With r2SCAN on r2SCAN+rVV10 geometries, we obtain for the adsorbed product of the step O-H* + Si(nPr)Cl3 → O-Si(nPr)Cl2* + HCl on α-cristobalite SiO2(101) with 4.9 single silanols per nm² (coverage 0.61 per nm²) (remark: the product may have lower forms) a vacuum-level shift upon adsorption (vs. the adsorbate-free surface) of -0.14 eV.

Calculations on reacted HCOOH (split into CHO2 (on Al) and H (on O)) on amorphous Al2O3 with 7.2 OH per nm² (coverage 0.90 per nm²) with r2SCAN on r2SCAN+rVV10 geometries (remark: one small patch, and a learned potential made the glass; the surface is metastable, as it has a lower form; other products may be lower) yield a vacuum-level shift upon adsorption (vs. the adsorbate-free surface) of -0.34 eV.

With r2SCAN on r2SCAN+rVV10 geometries, we obtain for reacted Ta(NMe2)5 (turned into C10H31N5Ta (with H from the slab, on Hf and O)) on hydroxylated (-111) face of monoclinic-phase HfO2 bearing 2.3 terminal and 2.3 bridging OH groups per square nanometer (adsorption density 0.76 nm⁻²) (remark: other products may be lower) a vacuum-level shift upon adsorption (vs. the adsorbate-free surface) of -0.54 eV.

With r2SCAN on r2SCAN+rVV10 geometries, we obtain for intact adsorbed SiMe3Cl on a-InGaZnO4 with OH coverage of 6.9 nm⁻² (adsorption density 0.86 nm⁻²) (remark: one small patch, and a learned potential made the glass; the surface is metastable, as it has a lower form; partly dissociated, with a bond stretched by over 18%; at best metastable, as a reacted form is lower) a vacuum-level shift upon adsorption (vs. the adsorbate-free surface) of 0.47 eV.

With r2SCAN on r2SCAN+rVV10 geometries, we obtain for intact adsorbed tBuNH2 on clean Si(100)-p(2×2) surface with asymmetric dimers (adsorption density 0.85 nm⁻²) a vacuum-level shift upon adsorption (vs. the adsorbate-free surface) of -1.16 eV.

Calculations on reacted SiF2 (inserted into a surface Ge-Si bond) on Si0.5Ge0.5(100)-(2×1), with one H on each dimer atom (coverage 0.82 per nm²) with r2SCAN on r2SCAN+rVV10 geometries (remark: one random arrangement of the alloy; other products may be lower) yield a vacuum-level shift upon adsorption (vs. the adsorbate-free surface) of 0.34 eV.

With r2SCAN on r2SCAN+rVV10 geometries, we obtain for reacted B2H6 (rearranged) on amorphous Si3N4 surface with 4.3 NH2 and 4.3 NH groups per nm² (adsorption density 0.86 nm⁻²) (remark: one small patch, and a learned potential made the glass; the surface is metastable, as it has a lower form; other products may be lower) a vacuum-level shift upon adsorption (vs. the adsorbate-free surface) of 1.10 eV.